## alpha-quartz SiO2 [P3221], Be substituting for Si, 1 in 9
PBEsol results
total spin moment per cell: 2 μ_B
maximum site-projected spin moment: 0.362 μ_B

## PdSe6Br2 [P-1], S substituting for Br, 1 in 6
LDA results
remark: doubtful: the moment doesn't fit the electron count, so bands are partly filled on this k-mesh
total spin moment per cell: 0.551 μ_B
maximum site-projected spin moment: 0.199 μ_B

## monoclinic Mg4Zn4S7Se [Pm], S-site Cl (site 5 of 7), 1/14 substitution
r2SCAN+D4 results
remark: doubtful
total spin moment per cell: 0.999 μ_B
maximum site-projected spin moment: 0.168 μ_B

## α-As2Te3 [C2/m], V substituting for As (6-fold site), 1 in 12
SOGGA11 results
total spin moment per cell: 2.001 μ_B
maximum site-projected spin moment: 1.810 μ_B

## tetragonal cesium tetrachloroplatinate(II) [P4/mmm], neutral Cs vacancy, 28-site supercell
PBEsol results
total spin moment per cell: 1 μ_B
maximum site-projected spin moment: 0.134 μ_B

## monoclinic Li2BaSiSSe3 [Cm], Se-site Sb (site 1 of 2), 1/12 substitution
revTPSS results
total spin moment per cell: 1 μ_B
maximum site-projected spin moment: 0.266 μ_B

## K2Li4AsSb [Pmm2], Ba substituting for K (site 2 of 2), 1 in 8
PBEsol results
remark: doubtful: the moment doesn't fit the electron count, so bands are partly filled on this k-mesh
total spin moment per cell: 0.602 μ_B
maximum site-projected spin moment: 0.073 μ_B

## In3AlO6 [R-3], Zn substituting for Al (site 1 of 2), 1 in 4
HSE06 results
total spin moment per cell: 1 μ_B
maximum site-projected spin moment: 0.124 μ_B

## fergusonite YNbO4 [C2/c], Ni substituting for Nb, 1 in 4
r2SCAN+rVV10 results
total spin moment per cell: 1 μ_B
maximum site-projected spin moment: 0.323 μ_B

## rhombohedral Al7P2As3Sb2 [R3m], P-site C (site 2 of 2), 1/8 substitution
LDA results
remark: doubtful
total spin moment per cell: 0.000 μ_B
maximum site-projected spin moment: 0.000 μ_B

## scheelite-type strontium molybdate(VI) [I41/a], Mo-site Cu, 1/4 substitution
PBEsol results
remark: doubtful: it relaxed to a cell whose proportions differ from the given one's by over 8%
total spin moment per cell: 4.999 μ_B
maximum site-projected spin moment: 1.059 μ_B

## delafossite CuAlO2 [R-3m], Pb substituting for Cu, 11.1% Pb
r2SCAN+rVV10 results
remark: doubtful: the moment doesn't fit the electron count, so bands are partly filled on this k-mesh
total spin moment per cell: 0.782 μ_B
maximum site-projected spin moment: 0.060 μ_B

## monoclinic nickel(II) diselenite [C2/c], Ni-site Ga, 1/4 substitution
optB88-vdW results
remark: doubtful: the moment doesn't fit the electron count, so bands are partly filled on this k-mesh
total spin moment per cell: 1.374 μ_B
maximum site-projected spin moment: 1.472 μ_B

## orthorhombic cesium tetrabromogallate [Pnma], neutral Ga vacancy, 24-site supercell
LDA results
total spin moment per cell: 1 μ_B
maximum site-projected spin moment: 0.495 μ_B

## hexagonal caesium tetrafluoroaluminate [P-62m], Al-site Sn, 1/6 substitution
rMS-RPBEl results
total spin moment per cell: 0.999 μ_B
maximum site-projected spin moment: 0.515 μ_B

## reidite (zirconium(IV) silicate), Si-site Fe, 1/8 substitution
N12 results
remark: doubtful: the moment doesn't fit the electron count, so bands are partly filled on this k-mesh
total spin moment per cell: 1.105 μ_B
maximum site-projected spin moment: 0.875 μ_B

## trirutile nickel tantalate, Ni-site As, 1/4 substitution
PBEsol results
total spin moment per cell: 5 μ_B
maximum site-projected spin moment: 1.401 μ_B

## orthorhombic discandium trisulfide [Fddd], Sc-site Pt (site 1 of 2), 1/16 substitution
PBEsol results
remark: doubtful: the moment doesn't fit the electron count, so bands are partly filled on this k-mesh
total spin moment per cell: 0.500 μ_B
maximum site-projected spin moment: 0.167 μ_B

## trigonal MgZn3S2Se2 [P3m1], S-site As (site 2 of 4), 1/12 substitution
r2SCAN results
remark: doubtful: the moment doesn't fit the electron count, so bands are partly filled on this k-mesh
total spin moment per cell: 0.556 μ_B
maximum site-projected spin moment: 0.137 μ_B

## trigonal barium dibromide [P31m], neutral Br vacancy (11-fold site), 27-site supercell
PBEsol results
remark: doubtful: the moment doesn't fit the electron count, so bands are partly filled on this k-mesh
total spin moment per cell: 0.753 μ_B
maximum site-projected spin moment: 0.013 μ_B

## α-nickel(II) molybdate, Ni-site Ru (site 1 of 2), 1/4 substitution
HLE17 results
total spin moment per cell: 6.013 μ_B
maximum site-projected spin moment: 1.588 μ_B

## rhombohedral HgMnO3 [R-3], neutral O vacancy, 40-site supercell
PBEsol results
total spin moment per cell: 0.000 μ_B
maximum site-projected spin moment: 2.429 μ_B

## Rb2MnBr4 [I4/mmm], S substituting for Br (next to 1 Mn), 1 in 16
PBEsol results
total spin moment per cell: 1 μ_B
maximum site-projected spin moment: 4.340 μ_B

## tetragonal AgCu2PS4 [I-42m], Cu-site Mn, 1/8 substitution
PBEsol+SOC results
total spin moment per cell: 3.998 μ_B
maximum site-projected spin moment: 3.547 μ_B
highest atom-resolved orbital moment mL in absolute value: 0.031 μ_B

## CrPt6In [P4/mmm], Cu substituting for Cr, 1 in 4
PBEsol results
remark: doubtful
total spin moment per cell: 6.325 μ_B

## orthorhombic Rb2CdSn [Cmcm], neutral Rb interstitial, 32-site supercell
HSE06 results
remark: doubtful
total spin moment per cell: 1 μ_B

## monoclinic TlNbOF4 [C2], Nb-site Ge, 1/4 substitution
r2SCAN results
total spin moment per cell: 1 μ_B
maximum site-projected spin moment: 0.751 μ_B

## orthorhombic K2CuVS4 [Fddd], S-site Cl, 1/16 substitution
r2SCAN results
total spin moment per cell: 1 μ_B
maximum site-projected spin moment: 0.930 μ_B

## chalcopyrite cadmium tin diphosphide, Cd-site Co, 1/8 substitution
r2SCAN results
total spin moment per cell: 3 μ_B
maximum site-projected spin moment: 2.219 μ_B

## orthorhombic Sr2PtH6 [Cmce], neutral H interstitial, 36-site supercell
PBEsol results
remark: doubtful: it relaxed to a cell whose proportions differ from the given one's by over 8%
total spin moment per cell: 0.323 μ_B
maximum site-projected spin moment: 0.079 μ_B

## Mn3Cu4Ge2 [P-62m], As substituting for Ge, 1 in 6
LDA results
remark: doubtful
total spin moment per cell: 26.36 μ_B

## NiAs-type magnesium telluride, Mg-site Rh, 1/18 substitution
HSE06+SOC results
total spin moment per cell: 0.998 μ_B
maximum site-projected spin moment: 0.810 μ_B
highest atom-resolved orbital moment mL in absolute value: 0.117 μ_B